DFT results

At the DFT (PBEsol) level, a neutral Br-site vacancy (V_Br) in monoclinic Sb₄O₅Br₂ (P2₁/c, No. 14) (44-atom cell, chemical potentials of the pure elements) (remark: doubtful: the cell isn't fully relaxed) shows a defect formation enthalpy ΔH_f of 2.76 eV.